First-principles data

LaTaN2O in Fmm2 | N12 | calculated maximum gap around the Fermi energy 0.761 eV | calculated energy separation between the highest filled and lowest empty states 0.761 eV [lab value: LaTaN2O (perovskite): optical gap = 2.0 eV (powder, from absorption onset wavelength, diffuse reflectance)]